Simulation summary

Mn3 P1 Se8 (space group R-3m) by r2SCAN+rVV10 -> net magnetization 0.00 μB per atom